Calculated properties

r2SCAN meta-GGA predicts that GdPt4In [F-43m, cubic] has an energy of formation of -0.9 eV/atom. r2SCAN+rVV10 gives Ta4Co3 [P6/mmm, hexagonal] an energy of formation of -0.1 eV/atom. r2SCAN+rVV10 predicts that CoIn3 [P42/mnm, tetragonal] has an elongation of the equilibrium shape of 1, a flatness of the equilibrium shape of 1.05, a share of the equilibrium shape on its main form of face of 43 %, a mean surface energy of the equilibrium shape of 1.08 J/m², a formation energy of a 5 nm particle of 0.154 eV per atom and a sphericity of the equilibrium shape of 0.95. r2SCAN meta-GGA predicts that Sc3MnC4 [Immm, orthorhombic] has a largest atomic moment of 2.57 μB, a magnetisation of 0.00 T, a size of the spin polarisation at Fermi level of 0.00 % and a lead of parallel spins over the best other order of -44 meV per magnetic atom. RPBE gives a (112)-oriented surface of TiPd5Si [P4/mmm, tetragonal] an adsorption energy of H by RPBE of -0.51 eV, an adsorption energy of OH by RPBE of -0.92 eV and an adsorption energy of H less that of OH by RPBE of 0.41 eV. r2SCAN+rVV10 gives VRe2O9 [Cmc21, orthorhombic] a net moment of 0.0 μB/atom. r2SCAN+rVV10 predicts that a (041)-oriented surface of YCoAl2 [Cmcm, orthorhombic] (non-spin-polarized) has a work function of 3.8 eV. r2SCAN meta-GGA predicts that Mg16Nb31SbO96 [P1, triclinic] has an energy of formation of -3.0 eV/atom.